DFT results

According to PET-OMat-S+D3(BJ) (machine-learned potential), orthorhombic lithium manganese dioxide (+1% equibiaxial strain in (010)) has an E_strain of 1.570 meV atom⁻¹ and an average in-plane normal stress (+ tensile, − compressive) of 2.582 GPa.
According to Stillinger-Weber (force field), a sheet of WMoS2Se2 (+3.2% biaxial strain in its plane) has an E_strain of 24.72 meV atom⁻¹ and an average in-plane stress (tensile positive) of 3.857 N/m.
At the DFT-PBE level, Ta3CN2 (Amm2) (+0.5% biaxial strain in the (010) plane) shows an E_strain of 1.091 meV atom⁻¹ and an average in-plane normal stress (+ tensile, − compressive) of 2.946 GPa.
According to DFT-PBEsol, In6AlPAs6 (Cm, monoclinic) (+1% equibiaxial strain in (010)) has an E_strain of 1.827 meV atom⁻¹ and an average in-plane normal stress (+ tensile, − compressive) of 1.110 GPa.
At the SevenNet-0 (machine-learned potential) level, zinc silicon nitride (R-3m, rhombohedral) (+1.8% shear deformation between [0001] and [11-20]) shows an E_strain of -0.141 meV atom⁻¹ and a shear stress of -0.241 GPa.
According to DFT-r2SCAN, Al2Cu (P-3m1, trigonal) (+1% equibiaxial strain in (0001)) (remark: doubtful) has an E_strain of 1.715 meV atom⁻¹.
At the DFT-PBEsol level, ordered SnS1.5Se0.5 (Ima2, orthorhombic) (+2% equibiaxial strain in (001)) shows an E_strain of 4.814 meV atom⁻¹ and an average in-plane normal stress (+ tensile, − compressive) of 1.630 GPa.
According to PBE+D3(BJ), ordered Hf0.5Zr0.5Se2 (P-3m1, trigonal) (+0.75% equibiaxial strain in (0001)) has an E_strain of 1.112 meV atom⁻¹ and an average in-plane normal stress (+ tensile, − compressive) of 1.006 GPa.
According to DFT-r2SCAN, VW (Cmmm, orthorhombic) (+1% equibiaxial strain in (001)) (remark: doubtful: it includes the strain energy of another functional's geometry) has an E_strain of -1.874 meV atom⁻¹.
At the SevenNet-l3i5 (machine-learned potential) level, γ′-Fe4C (Pm-3m, cubic) (-1.5% strain applied along the [111] axis) shows an E_strain of 1.035 meV atom⁻¹ and a σ (uniaxial, tension positive) of -2.035 GPa.
At the PET-OMat-S (machine-learned potential) level, ordered Ta0.5Nb0.5Co2 (F-43m, cubic) (-1.6% strain applied along the [001] axis) shows an E_strain of 2.629 meV atom⁻¹ and a σ (uniaxial, tension positive) of -4.145 GPa.
At the DFT-PBEsol level, a 2D form of HfSn3Se6S2 (isotropic in-plane strain of +0.75%) shows an E_strain of 0.877 meV atom⁻¹ and an average in-plane stress (tensile positive) of 0.555 N/m.
According to DFT-PBE, a 2D form of ordered Hf0.5Zr0.5Sn2S6 (uniaxial strain of +4% parallel to the shortest primitive vector) has an E_strain of 11.79 meV atom⁻¹ and a σ2D (uniaxial, tensile positive) of 2.369 N/m.
At the MACE-MPA-0 (machine-learned potential) level, beta-NaFeO2-type zinc germanium dinitride (+4.5% biaxial strain in (001), no Poisson relaxation) shows an E_strain of 56.49 meV atom⁻¹ and an average in-plane normal stress (+ tensile, − compressive) of 14.96 GPa.
At the DFT-PBEsol level, TiSi3C4 (P-4m2, tetragonal) (+2.4% strain applied along the [001] axis) shows an E_strain of 5.236 meV atom⁻¹ and a σ (uniaxial, tension positive) of 6.616 GPa.
At the GFN1-xTB (tight binding) level, platinum (+1.6% biaxial strain in (001), no Poisson relaxation) shows an E_strain of 11.12 meV atom⁻¹ and an average in-plane normal stress (+ tensile, − compressive) of 5.718 GPa.
According to PET-OMat-S (machine-learned potential), cubic perovskite strontium titanium oxide (+2% equibiaxial strain in (001)) has an E_strain of 9.973 meV atom⁻¹ and an average in-plane normal stress (+ tensile, − compressive) of 6.240 GPa.
According to PET-OMat-S (machine-learned potential), ordered PbZr0.5Ti0.5O3 (P4mm, tetragonal) (+1.6% strain applied along the [100] axis) has an E_strain of 1.686 meV atom⁻¹ and a σ (uniaxial, tension positive) of 2.432 GPa.
At the DFT (LDA) level, CeCu3GaAl (P2/m) (+2.4% biaxial strain in the (010) plane) shows an E_strain of 11.17 meV atom⁻¹ and an average in-plane normal stress (+ tensile, − compressive) of 4.606 GPa.
According to DFT-PBE, ordered Sn0.25Ge0.25Si0.5O2 (P1, triclinic) (-0.8% strain applied along the [001] axis) has an E_strain of 0.405 meV atom⁻¹ and a σ (uniaxial, tension positive) of -0.716 GPa.
At the MACE-MPA-0 (machine-learned potential) level, EuGeN2 (P3m1, trigonal) (-1.2% strain applied along the [1-100] axis) (remark: doubtful: it relaxed to a cell whose proportions differ from the given one's by over 8%) shows an E_strain of 0.671 meV atom⁻¹ and a σ (uniaxial, tension positive) of -1.163 GPa.
At the PET-OMat-S (machine-learned potential) level, Ir2NiCuAl4 (Cmmm, orthorhombic) (+2.4% strain applied along the [010] axis) shows an E_strain of 2.008 meV atom⁻¹ and a σ (uniaxial, tension positive) of 2.047 GPa.
According to MACE-MPA-0 (machine-learned potential), InSnTe2 (P4/mmm) (+1% biaxial strain in the (001) plane) has an E_strain of 1.612 meV atom⁻¹ and an average in-plane normal stress (+ tensile, − compressive) of 0.785 GPa.
At the DFT-PBE level, ordered In0.5Ga0.5P (P3m1, trigonal) (+3.6% shear deformation between [1-100] and [11-20]) shows an E_strain of 3.659 meV atom⁻¹ and a shear stress of 1.346 GPa.